Computed values

interstitial O at the Σ27 35.4° asymmetric GB (1 -4 1)/(-11 -4 5) in fcc Cu, site ranked 30 of 91 from the most stable by a learned potential, 1.23 solute atoms per nm² by DFT-r2SCAN -> minimum O-Cu distance 1.93 Å, Bader charge qB of the O impurity -1.10 e, Voronoi polyhedron volume of the O impurity 9.8 Å3